At the HSE06 on r2SCAN geometries level, the 60 In atoms in amorphous oxide of In and Zn in the atomic ratio 5:1 (non-defective cell, melt-quench realization 7) (remark: such values missed their lab check, which had only other elements; a learned potential made the glass) shows an average magnitude of the ¹¹⁵In quadrupole coupling constant C_Q over all In atoms of 211 MHz, an average magnitude of C_Q(¹¹⁵In) for the 30 In atoms bonded to 5 O of 215 MHz and an average magnitude of C_Q(¹¹⁵In) for the 28 In atoms bonded to 6 O of 202 MHz.
At the DFT-r2SCAN level, In-Ga-Zn oxide (amorphous, 1:4:1 metal atomic ratio) (defects: none) (remark: such values missed their lab check, which had only other elements; a learned potential made the glass) shows a mean absolute ¹¹⁵In quadrupolar coupling constant C_Q averaged over 8 quenched samples of 199 MHz, a mean absolute C_Q(¹¹⁵In), min. of 8 quenched samples of 168 MHz, a ¹¹⁵In ⟨abs(C_Q)⟩ (max over 8 quenched cells) of 226 MHz and a 1σ spread in mean magnitude of C_Q for ¹¹⁵In between 8 independently quenched samples of 21 MHz.